First-principles data

1. In2GaP2As [Imm2, #44], (100) slab, 8.3 Å film: HSE06@PBE ionization energy 5.57 eV
2. MgMnS2 [Cm, #8], (010) slab, 7.3 Å film: HSE06 (remark: not the ground state) ionization energy 6.19 eV
3. β-H2CdO2, two-dimensional structure, 3 layers: PBEsol+D3(BJ) ionization energy 4.19 eV
4. wurtzite LiBr, (10-10) slab, 10.7 Å film: PBE ionization energy 7.08 eV
5. Bi2Sb2SeS3Te2, neutral sulfur vacancy (V(S)) (site 1 of 3) in a sheet, 20-atom cell: PBE (remark: doubtful) ionization energy 5.10 eV
6. HfSnO4 [Cmmm], (100) surface, 16.9 Å film: MS2 ionization energy 7.47 eV
7. CdZnTe2 [R3m], (11-20) surface, 4.5 Å film: PW91 ionization energy 5.50 eV
8. Cs2SnBr2I4 [I4/mmm, #139], (101) slab, 20.5 Å film: HSE06@PBE ionization energy 6.32 eV
9. alpha-cristobalite-like CO2 [P4_12_12, #92], (100) slab, 8.2 Å film: HSE06@PBE ionization energy 10.79 eV
10. Au2S3 [Fdd2, #43], (010) slab, 7.1 Å film: PBE+D4 ionization energy 5.25 eV
11. CdZrCSe [P3m1, #156], (11-20) slab, 8.0 Å film: r²SCAN ionization energy 4.70 eV
12. AlB5N6 [Cm, #8], two-dimensional structure, 2 layers: HSE06@PBE (remark: doubtful) ionization energy 6.43 eV
13. SnGeSb2Te5 [Cm, #8], (010) slab, 12.2 Å film: PBEsol ionization energy 4.50 eV
14. ordered ZrSe1.5S0.5 [Cm, #8], two-dimensional structure, 1 layer: optB86b-vdW ionization energy 5.79 eV
15. ordered W0.5Mo0.5Te2 [Cm, #8], two-dimensional structure, 2 layers: r2SCAN+D3(BJ) (remark: doubtful) ionization energy 4.93 eV
16. orthorhombic LiInSe2, (010) slab, 4.3 Å film: PBE0@PBE ionization energy 7.24 eV
17. In2O3 [P3_121, #152], (0001) slab, 9.8 Å film: HSE06+D3(BJ) ionization energy 7.96 eV; vs lab value: In2O3 (Ia-3): ionisation energy 8.15 eV
18. cubic K2SiF6 [Fm-3m, #225], (110) slab, 5.8 Å film: r²SCAN ionization energy 8.74 eV
19. HfZrS2Se2 [Cm], sheet, 1 layer: PBE+D3(BJ) ionization energy 5.72 eV
20. Ga2Al2GeO8 [C2/m, #12], (001) slab, 22.9 Å film: PBEsol ionization energy 6.76 eV
21. Na2CdSnS4 [I-42m, #121], (001) slab, 13.1 Å film: PBE ionization energy 6.07 eV
22. B2NP [R3m, #160], (11-20) slab, 5.8 Å film: PBE ionization energy 5.34 eV
23. ordered AlP0.5As0.5 [R3m, #160], (11-20) slab, 7.9 Å film: revPBE ionization energy 5.48 eV
24. NaAgO [F-43m], (110) surface, 8.1 Å film: HSEsol ionization energy 4.22 eV